Computed values

LAK run on TiN finished: average DOS within approximately ±0.4 eV of the Fermi level = 0.412 states/eV per atom